formula	space group	case	theory	remark	surface energy per unit area [J/m^2]
VSi2	#22	(001) surface plane	r2SCAN	-	2.24
aeschynite-type Nb2CaO6	-	(201) surface plane	r2SCAN	-	0.83
Hf3TiO8	P-1	(-111) surface	r2SCAN	-	1.35
Ti4GeB4N	R3m	(0001) surface	r2SCAN	-	2.53
MoNb4Hf	#51	(100) surface plane	r2SCAN	-	2.22
La2O3	R-3c	(10-14) surface	r2SCAN	-	0.95
Pb4Bi3	P63/m	(10-12) surface	r2SCAN+rVV10	-	0.46
InNi3Y3Sb2	#44	(031) surface plane, no spin	r2SCAN	-	1.32
AlMg2AgS4	#121	(101) surface plane	r2SCAN	-	0.66
YSiAsO6	P312	(10-11) surface	r2SCAN	-	1.24
KSbTe2	#227	(110) surface plane	r2SCAN	perhaps lowered by a distortion	0.20
GaMgLi2	#216	(110) surface plane	PBEsol	-	0.84
Li2Sn2Te3	R-3m	(01-12) surface	r2SCAN+rVV10	-	0.37
TlI2	#14	(11-1) surface plane	r2SCAN+rVV10	perhaps lowered by a distortion	0.19
Ag2MgTe2	P42/nmc	(114) surface	r2SCAN+rVV10	perhaps lowered by a distortion	0.35
Re2MoB6	#63	(010) surface plane	r2SCAN	-	3.26
GaCs3Sb2	#71	(010) surface plane	r2SCAN	-	0.14
wurtzite AlAs	P63mc	(10-13) surface	r2SCAN	-	0.97
Li2InAl	F-43m	(210) surface	r2SCAN	-	0.82
monoclinic NbInO4	-	(11-1) surface plane	r2SCAN	-	0.99
Zn15Li2Na2	#166	(01-12) surface plane	r2SCAN	-	0.87
InN	R3m	(0001) surface	r2SCAN	-	2.12
Ti3ZnBi2Sr2O12	#8	(110) surface plane	r2SCAN	may be polar	1.17
Zn3Te2S	#9	(010) surface plane	r2SCAN	-	0.35
tetragonal WO3	#130	(102) surface plane	r2SCAN+U	-	0.52
KCuO2	Pmmm	(001) surface	r2SCAN+U	-	0.43
Si3As4O12	#5	(001) surface plane	r2SCAN	-	0.21
In5AsP4	I-4	(120) surface	r2SCAN+rVV10	-	0.81
Hg4PtPd3	#139	(211) surface plane	r2SCAN	-	0.97
ThYB5	#14	(11-1) surface plane	r2SCAN	-	1.61
CuBe3AlTe5	P1	(310) surface	r2SCAN+rVV10	-	0.57
WOF4	I4	(310) surface	r2SCAN+rVV10	-	0.17